First-principles data

[RPBE//rev-vdW-DF2] the reaction MoOCl4* → MoCl4* + O* on Mo(110) precovered with 23.2 B per nm², 1.12 nm² cell (remark: an earlier saddle may be higher): energy of the activated complex relative to the reactant in the gas phase = -0.01 eV
[RPBE//rev-vdW-DF2] the reaction Al(Me-amd)I2* → AlI2* + Me-amd* on Al/Ir-terminated IrAl(110), Me-amd: N,N'-dimethylacetamidinate: energy of the activated complex relative to the reactant in the gas phase = -0.33 eV
[optB88-vdW//rev-vdW-DF2] reaction Ru(PhEt)(chd)* → Ru(cyclo[CH2CHCHCHCHCH])(PhEt)* + H* on Ru(0001) precovered with 1.3 PhEt per nm², 1.59 nm² cell, PhEt: ethylbenzene, chd: 1,3-cyclohexadiene (remark: the same calculation in rev-vdW-DF2 missed its lab check on clean surfaces' barriers; any barrier to entering the layer is left out): energy of the activated complex relative to the reactant in the gas phase = -0.71 eV
[r2SCAN+rVV10//rev-vdW-DF2] the reaction RhCl(PF3)2* → Rh(PF3)2* + Cl* on Rh(111) precovered with 2.5 Cl per nm², 1.57 nm² cell (remark: the same calculation in rev-vdW-DF2 missed its lab check on clean surfaces' barriers; the slab's lower magnetic state isn't used): energy of the activated complex relative to the reactant in the gas phase = -3.61 eV, transition-state destabilization relative to the clean surface, both energies referenced to the gas (positive = less stable) = 0.05 eV
[r2SCAN+rVV10//rev-vdW-DF2] the reaction Cu(acac)2* → Cu(CH3C(O)CHC(CH2)O)(acac)* + H* on Al-terminated θ-CuAl2(001) precovered with 3.8 CH3 per nm², 1.83 nm² cell, acac: acetylacetonate (remark: the same calculation in rev-vdW-DF2 missed its lab check on clean surfaces' barriers; the surface itself rearranges; the search may have missed a lower arrangement of the layer): energy of the activated complex relative to the reactant in the gas phase = -3.88 eV
[r2SCAN+rVV10//rev-vdW-DF2] HCl* → Cl* + H* on Si-terminated tetragonal MoSi2(112) with 9.7 preadsorbed N atoms per nm², 1.24 nm² cell (remark: the same calculation in rev-vdW-DF2 missed its lab check on clean surfaces' barriers; the layer has a lower arrangement that the search missed; the barrier may be too high, as the path starts above the reactants' lowest state; the surface itself rearranges; may include a further rebuilding of the surface): energy of the activated complex relative to the reactant in the gas phase = 0.21 eV, transition-state destabilization relative to the clean surface, both energies referenced to the gas (positive = less stable) = 0.26 eV
[optB88-vdW//rev-vdW-DF2] surface decomposition of SiCl3N(CH3)2* to SiCl2N(CH3)2* + Cl* on the Si termination of Mo3Si(110) (remark: the same calculation in rev-vdW-DF2 missed its lab check): energy of the activated complex relative to the reactant in the gas phase = -0.44 eV
[RPBE//rev-vdW-DF2] dissociation of TiBr4* into TiBr3* and Br* on the Si-terminated C54 TiSi2(111) surface precovered with 17.6 Ti atoms/nm², 1.36 nm² cell: energy of the activated complex relative to the reactant in the gas phase = -4.16 eV
[RPBE//rev-vdW-DF2] surface reaction HCOOH_ads → CHOH_ads + O_ads on Ir(111) with 11.6 × 10¹⁴ cm⁻² of preadsorbed F, 1.03 nm² cell (remark: any barrier to entering the layer is left out): energy of the activated complex relative to the reactant in the gas phase = 1.25 eV
[optB88-vdW//rev-vdW-DF2] SiCl3N(C(CH3)(NCH3))(CH3)(a) fragmentation to SiCl2N(C(CH3)(NCH3))(CH3)(a) + Cl(a) on (111)-oriented NiSi2 with a terminating layer of Si (remark: the same calculation in rev-vdW-DF2 missed its lab check; the saddle is mainly another motion than the bond's breaking): energy of the activated complex relative to the reactant in the gas phase = -0.45 eV
[RPBE//rev-vdW-DF2] the reaction Si3H8* → SiH3SiH2* + SiH3* on Si-terminated CoSi2(111): energy of the activated complex relative to the reactant in the gas phase = 1.26 eV
[RPBE//rev-vdW-DF2] reaction Al(Me-amd)(CH3)2* → Al(Me-amd)(CH3)* + CH3* on Cu(111), Me-amd: N,N'-dimethylacetamidinate: energy of the activated complex relative to the reactant in the gas phase = 1.37 eV
[optB88-vdW//rev-vdW-DF2] loss of one Cl atom from adsorbed AlClI2 to the Al/Ni-terminated NiAl(110) surface, leaving AlI2* and Cl* (remark: the same calculation in rev-vdW-DF2 missed its lab check): energy of the activated complex relative to the reactant in the gas phase = -1.54 eV
[RPBE//rev-vdW-DF2] loss of one H atom from adsorbed SiH3I to the Ni/Si-terminated NiSi(111) surface, leaving SiH2I* and H* (remark: DFT didn't follow the whole path): energy of the activated complex relative to the reactant in the gas phase = 0.44 eV
[RPBE//rev-vdW-DF2] reaction cyclo[CH(CH2CH3)CH2CH2CH2CH2]* → cyclo[C(CH2CH3)CH2CH2CH2CH2]* + H* on Al-terminated RuAl(100): energy of the activated complex relative to the reactant in the gas phase = 2.16 eV
[RPBE//rev-vdW-DF2] the reaction SiCl3F* → SiCl3* + F* on Si-terminated tetragonal WSi2(112) (remark: a lower path, on which other bonds change too, may exist; only an estimate, as no saddle converged): energy of the activated complex relative to the reactant in the gas phase = 1.36 eV
[optB88-vdW//rev-vdW-DF2] I loss from SiBrI3* to give SiBrI2* and I* on the Si-terminated (210) facet of TiSi (axis convention b < c < a) (remark: the same calculation in rev-vdW-DF2 missed its lab check; it probably has a faster way to split; further bonds break past the saddle): energy of the activated complex relative to the reactant in the gas phase = -2.37 eV
[rev-vdW-DF2] the reaction SiClI3* → SiClI2* + I* on Co/Si-terminated CoSi(100) (remark: this method missed its lab check): energy of the activated complex relative to the reactant in the gas phase = -2.88 eV